| compound | space group | functional | remark | result |
|---|---|---|---|---|
| In₂SrAs₂O₇ | No. 155 | r²SCAN | has imaginary modes | lowest phonon frequency ω_min (imaginary shown as negative) -62 cm-1; upper limit of the phonon spectrum 891 cm-1; zone-center wavenumber ν_LO of the highest longitudinal mode 891 cm-1 |
| Sn4GeS5 | I4 | r²SCAN | has imaginary modes | lowest phonon frequency ω_min (imaginary shown as negative) -106 cm-1; upper limit of the phonon spectrum 256 cm-1; zone-center wavenumber ν_LO of the highest longitudinal mode 246 cm-1 |
| BiAg₃F₈ | No. 3 | r²SCAN | has imaginary modes | lowest phonon frequency ω_min (imaginary shown as negative) -149 cm-1 |
| Bi₂Mg₆PN | No. 225 | r²SCAN | has imaginary modes | lowest phonon frequency ω_min (imaginary shown as negative) -48 cm-1; upper limit of the phonon spectrum 525 cm-1; zone-center wavenumber ν_LO of the highest longitudinal mode 525 cm-1 |
| Sc₃AsO₇ | No. 20 | r²SCAN | has imaginary modes | lowest phonon frequency ω_min (imaginary shown as negative) -30 cm-1; upper limit of the phonon spectrum 873 cm-1; zone-center wavenumber ν_LO of the highest longitudinal mode 873 cm-1 |
| lead chromate (PbCrO₄) | No. 62 | r²SCAN | has imaginary modes | lowest phonon frequency ω_min (imaginary shown as negative) -54 cm-1; upper limit of the phonon spectrum 984 cm-1; zone-center wavenumber ν_LO of the highest longitudinal mode 984 cm-1 |
| CsFeCl₃·2H₂O | No. 54 | r²SCAN+U | has imaginary modes | lowest phonon frequency ω_min (imaginary shown as negative) -101 cm-1; upper limit of the phonon spectrum 3563 cm-1; zone-center wavenumber ν_LO of the highest longitudinal mode 3563 cm-1 |
| SnZnMg₂F₈ | No. 65 | r²SCAN | has imaginary modes | lowest phonon frequency ω_min (imaginary shown as negative) -84 cm-1; upper limit of the phonon spectrum 574 cm-1; zone-center wavenumber ν_LO of the highest longitudinal mode 574 cm-1 |
| CsSn₂As₃O₁₂ | No. 167 | r²SCAN | has imaginary modes | lowest phonon frequency ω_min (imaginary shown as negative) -74 cm-1; upper limit of the phonon spectrum 1007 cm-1 |
| WZnSrBaO₆ | No. 216 | r²SCAN | has imaginary modes | lowest phonon frequency ω_min (imaginary shown as negative) -67 cm-1; upper limit of the phonon spectrum 840 cm-1 |
| Ge5Se6 | C2/m | r²SCAN | has imaginary modes | lowest phonon frequency ω_min (imaginary shown as negative) -45 cm-1; upper limit of the phonon spectrum 211 cm-1 |
| NaGd(SO4)2·H2O | P3221 | r²SCAN | has imaginary modes | lowest phonon frequency ω_min (imaginary shown as negative) -152 cm-1; upper limit of the phonon spectrum 3801 cm-1; zone-center wavenumber ν_LO of the highest longitudinal mode 3801 cm-1 |